Calculated properties

Compound; Space group; System; Method; Remark; Result
rutile TiO2 codoped with 2 Al_Ti and 1 Mo_Ti per 8 f.u.; -; configuration: lowest energy found, geometry: stress-free, space group: C2, axes: ideal rutile with a ≤ b, single domain, 0 K, fixed strain; GGA-PBEsol; "the same calculation in r2SCAN+rVV10 missed its lab check; functionals give different space groups; the cell is polar, so this may be a frozen ferroelectric's response; undoped rutile TiO2 comes out much too soft"; "min. principal dielectric constant (static) 33.1; intermediate principal static dielectric constant 67.4; largest eigenvalue of the static dielectric tensor 217"
Ni3Si; Pm-3m; interstitial Ge; PBEsol on r2SCAN geometries; "not checked against measurements; it pushes an atom of Si off its site"; Ge defect formation energy (reference: elemental bulk Ge) 3.68 eV
the reaction MoI4* → MoI3* + I* on Si-terminated tetragonal MoSi2(112) precovered with 6.5 CH3 per nm²; -; 1.24 nm² cell; RPBE//rev-vdW-DF2; "the layer has a lower arrangement that the search missed; the barrier may be far too high, as the path may not begin at the reactant's lowest pose; the surface itself rearranges; the layer rearranges into a higher form than its reference, and a lower one may exist; close to its periodic image, so may depend on the cell's size; may include a further rebuilding of the surface; getting through the layer probably has a higher barrier"; transition-state level on the energy profile, with the gas-phase reactant as zero 3.76 eV
indium gallium oxide (amorphous, 2 In per 1 Ga); -; "Ga atom (bonded to 5 O; 3.95 Å from the defect) at an O vacancy holding one H (charge +1; as H on metal; the missing O was bonded to 4 In; nearest metals In at 2.2 Å, In at 2.2 Å, In at 2.4 Å, In at 2.6 Å and In at 3.6 Å)"; r²SCAN; "not checked against measurements; a learned potential made the glass; without the cell's charged background, about 0.2 eV higher per unit of positive charge; with the core hole its sign may differ"; "initial-state Ga 1s core-level binding energy shift relative to the Ga average in the defect-free film -0.25 eV; initial-state Ga 1s core-level shift (CLS) from the same atom's binding energy in the pristine structure 0.03 eV"
tetragonal SrTiO3; I4/mcm; Ag on Ti's site, charge -2, spin 1/2, about Ci symmetry, nucleus: Ti with 6 O at 1.80 to 2.02 Å, 3.89 Å from the atom with the most spin, mean of 2 alike; r2SCAN on HSE06 geometries; some of the distortion may be the host's own; integrated spin magnetization in the atom's Voronoi volume 0.012 electrons
Ta2N; P-31m; Ar migration by the interstitial mechanism, in the fastest direction, within the (001) plane, under 1 bar of Ar, as if the solution stayed dilute and no compound formed; r2SCAN + harmonic transition-state theory; "not checked against measurements; the lowest interstitial has a host atom off its site, which may take a high barrier to reach; in the undisturbed crystal it would dissolve less, bind to vacancies more strongly and perhaps move faster; the small cell strains the saddle, raising its energy"; "log10 P (permeability in atoms/m/s, T = 100 °C) -158.8; log10 P (permeability in atoms/m/s, T = 400 °C) -81.5; log10 P (permeability in atoms/m/s, T = 800 °C) -45.6"
SiMe3Cl adsorbed on bare α-Al2O3(1-102); -; not dissociated, surface concentration 0.82E14 cm-2; RPBE-D3//r2SCAN+rVV10; "not checked against measurements; at best metastable, as a reacted form is lower in r2SCAN+rVV10"; E_ad (negative values indicate attraction to the surface) -0.83 eV
reaction Rh(EtCp)(cod)* → Rh(cyclo[C(CHCH3)CHCHCHCH])(cod)* + H* on Rh(211) precovered with 1.1 (EtCp) per nm²; -; 1.78 nm² cell, cod: 1,5-cyclooctadiene; rev-vdW-DF2; "this method missed its lab check on clean surfaces' barriers; an adsorbate's ring lies on the surface, and has nearly left its metal"; activation energy from the adsorbed reactant 0.67 eV
rhombohedral perovskite lanthanum aluminate; -; point defect Ar_i, at the energy minimum of the migration path; GGA-PBEsol; "rough, as the host's stress is far from linear; a rival form or path lies close; not checked against measurements"; "lowest principal value of the force dipole tensor at defect charge q = 0 (positive when it dilates the crystal) 25.9 eV; median of the three elastic dipole tensor eigenvalues for the defect with charge 0 (positive when the crystal tends to expand) 34.6 eV; largest principal value of the elastic dipole tensor in charge state 0 (positive for lattice expansion) 40.4 eV"
one F atom on free-standing monolayer 1H-WSe2 with two Se vacancies, one in each face and as close as they can be; -; at the transition state for passing through; r2SCAN+rVV10; bonds of the sheet break open; total m_spin 1 Bohr magnetons
ZrS2 monolayer supported on a polar α-In2Se3-like In2Te3 monolayer; -; 2×2 top layer, 30° interlayer rotation, √3×√3 polar bottom layer strained to fit, its intrinsic dipole pointing away from ZrS2 above its sixfold side; r2SCAN+rVV10; not checked against measurements; "energy of the ZrS2 valence-band top with respect to the polar layer's valence-band top -1.020 eV; top of the ZrS2 valence band referred to the vacuum level under the polar layer -5.654 eV; conduction band discontinuity, E_c(ZrS2) − E_c(polar layer) -0.379 eV; conduction band minimum of ZrS2 relative to the vacuum level below the polar layer -4.138 eV"
short-circuited W(110)/Hf0.5Zr0.5O2(001)/W(110) capacitor with a polar Pca2_1 film; -; 8 cation planes thick, ordered alloy, bcc W strained to fit the film, abrupt single-domain model, polarization counted from cubic fluorite, with Mo in place of all the outermost cations and 1 O added for each outermost cation at its top interface, polarized toward the top interface; PBEsol on r2SCAN+rVV10 geometries; the same calculation in HSE06 missed its lab check; "electron Schottky barrier height with polarization pointing away from the interface 1.31 eV; E_C − E_F at the interface that the polarisation points towards 1.88 eV; Schottky barrier for holes Φ_Bp (P away from the contact) 2.75 eV; hole barrier height for polarization directed toward the interface 2.18 eV"
bare amorphous HfO2; -; etch step COF2(g) → COF (on 1 Hf and 1 O) + F (on 2 Hf), with the surface's O-Hf formed, and Hf-O and O-Hf parted (COF2 breaking its C-F bond), 1.19 nm² cell; r2SCAN+rVV10; "not checked against measurements; one patch of a glass that a learned potential made"; "adsorption energy of the unreacted molecule (negative = exothermic) -1.18 eV; reaction energy referenced to the separated reactants -2.99 eV"
the reaction Ru(dmpd)2* → Ru(CH3C(CH2)CHC(CH2)CH2)(dmpd)* + H* on Ru(10-15) precovered with 1.2 dmpd per nm²; -; 1.69 nm² cell, dmpd: 2,4-dimethylpentadienyl; harmonic transition-state theory on optB88-vdW//rev-vdW-DF2; "the same calculation in rev-vdW-DF2 missed its lab check on clean surfaces' barriers; an adsorbed state may be short-lived; may be too fast, as any rise to the separated fragments isn't counted"; "log10 k_fwd (s⁻¹) at 200 °C 9.6; log10 k_fwd (s⁻¹) at 300 °C 10.1; log10 k_fwd (s⁻¹) at 400 °C 10.5"
gallium zinc oxide (amorphous, 1 Ga per 5 Zn); -; "Zn atom (bonded to 4 O; 3.90 Å from the defect) at interstitial H (charge -1; as a hydroxyl; nearest metals Zn at 2.4 Å, Zn at 2.5 Å, Zn at 2.6 Å, Zn at 2.6 Å and Zn at 2.8 Å)"; r²SCAN; "such values missed their lab check; a learned potential made the glass; it may ionize in a larger cell; metals trap two of the electrons, and in HSE06 such forms are almost never as stable as charge +1; includes a lasting rearrangement of the glass; the sign means little, as η is near 1"; "QCC C_Q for Zn-67 24.3 MHz; quadrupolar asymmetry 0.96"
adsorbate-free monoclinic WO3(001); -; reaction N2H4 → NHNH2* + H* (dissociative adsorption), periodic surface cell, 1.08 nm²; r2SCAN+rVV10; charge probably enters the slab's conduction band, so it's sensitive to the k-mesh and method; "Bader charge of the reacting W atom at the transition state 3.09 e; Bader charge of the reacting O atom at the transition state -1.04 e; Bader charge of the reacting N atom at the transition state -0.60 e; Bader charge of the reacting H atom at the transition state 0.61 e"
clean (0001) surface of β-Si3N4; -; Hf atom (bonded to 4 N, and to 3 N of the surface) of intact adsorbed Hf(NEtMe)4, coverage = 0.67/nm2; r2SCAN ΔSCF on r2SCAN+rVV10 geometries; "its lab check passed, but had no case like this; the surface is metastable, as it has a lower form; partly dissociated, with a bond stretched by over 18%; its calibration, in a metal, may not carry over; less sure, as electrons probably drifted into a level that the hole pulls down; less sure for a transition metal in a compound"; E_B(Hf 4f7/2) (adsorbate-free surface E_vac = 0, calibrated to one experimental line) 22.12 eV
gallium nitride; -; point defect O_i, q = +1, spin S = 1/2; HSE06 (partly with r2SCAN force constants) + T-matrix; "not checked against measurements; the defect's scattering is probably a little low; a charged defect's resonance can depend on the cell's size; leaves out scattering by the defect's spin or reorientation; from a small supercell, whose images affect the defect strongly"; lowest resonance frequency of phonon scattering from scattering phase shifts, sharp and broad resonances alike 4.1 THz
gas-phase abstraction Cu(hfac)(vtms) + H → Cu(Si(CH2)(CH3)2(CHCH2))(hfac) + H2; -; hfac: hexafluoroacetylacetonate, vtms: vinyltrimethylsilane, SiC5H12; PW6B95-D3(BJ)//ωB97X-D3(BJ); the same calculation in ωB97M-V missed its lab check on transition metals' reaction enthalpies; 298 K reaction enthalpy -15.0 kJ mol⁻¹
polar Pca2₁ HfO2 containing La on 6.25% of cation sites together with compensating O-site vacancies on 1.56% of O sites; -; ε = -1% (biaxial), (001) film, Hf30La2O63 SQS supercell, uniform P reversal, spacer and polar layers trading places; DFT-LDA; "the same calculation in r2SCAN+rVV10 missed its lab check; real films switch at far lower fields"; "intrinsic coercive field from the maximum slope of the switching path, forward 14.1 MV/cm; E_c,int from the path's maximum slope, backward direction 7.4 MV/cm"
CHNH* dissociating to HCN* + H* on Al/Cu-terminated θ-CuAl2(101); -; -; optB88-vdW//rev-vdW-DF2; the same calculation in rev-vdW-DF2 missed its lab check; activation energy from the adsorbed reactant 1.32 eV
V adatom on a free-standing h-BN monolayer with a 21.8° 5-7 grain boundary with N-N bonds; -; -; rev-vdW-DF2 on r2SCAN+rVV10 geometries; the same calculation in r2SCAN+rVV10 missed its lab check; "E_sheet + E_free atom − E_sheet+atom at the most stable site 3.01 eV; penetration transition-state energy vs. free atom -0.11 eV; relative energy of the deepest site (zero: adatom on pristine sheet) -2.24 eV; relative energy of the pass-through transition state (zero: adatom on pristine sheet) 0.66 eV"
Si2H6* → 2 SiH3* on Si-terminated Mo3Si(110) with 5.9 nm⁻² of preadsorbed I; -; cell cross-section 1.35 nm^2; harmonic transition-state theory on RPBE//rev-vdW-DF2; "it may split as it lands; the layer rearranges into a higher form than its reference, and a lower one may exist; the reactant is unbound in this method, so this means little"; "log10 k_fwd (s⁻¹) at 200 °C -18.9; log10 k_fwd (s⁻¹) at 300 °C -13.8; log10 k_fwd (s⁻¹) at 400 °C -10.2"
cubic zinc sulfide; -; point defect Fe_Zn; DD-RSH-CAM; this method missed its lab check on levels; "ZPL of the conduction-band-to-defect transition (initial charge state +1) 2.91 eV; reorganisation energy λ for electron capture by a centre of charge +1 0.39 eV; mean phonon energy ħω for electron capture at q = +1 40 meV; Huang–Rhys factor (lower bound) for electron capture in the +1 charge state 9.7; classical NMP barrier (e⁻ capture, initial charge state +1) 4.10 eV; free-to-bound emission peak (radiative electron capture, initial q = +1) 2.52 eV"